r2SCAN meta-GGA predicts that Ga2AlB2P5 (space group R3m) (R3m order with 36% unlike pairs) has a relative energy vs. the R3m ordering with 14% heteroatomic pairs of 4.455 meV/atom. PET-MAD-S 1.6+D3(BJ) (machine-learned potential) gives GaAl3BAs5 (space group R3m) (R3m order with 29% unlike pairs) a relative energy vs. the R3m ordering with 14% heteroatomic pairs of 10.95 meV/atom. TM gives rhombohedral Cd5SSeTe3 (space group R3m) (R3m site ordering, fraction of unlike pairs = 7%) (remark: doubtful: it includes the strain energy of another functional's geometry) a relative energy vs. the R3m ordering with 14% heteroatomic pairs of -0.038 meV/atom.